At the DFT-r2SCAN level, monoclinic CrAgTeO₆ (No. 9) shows a m*_DOS (electrons) of 3.3 m_0, a N_c at room temperature of 1.5e+20 cm^-3, a separation between the lowest conduction band and the next one of the same spin of 0.49 eV, a m_h* of 7.5 m_0, an effective hole mass for density of states calculations of 12 m_0 and a hole effective density of states (Nv) at room temperature of 9.9e+20 cm^-3.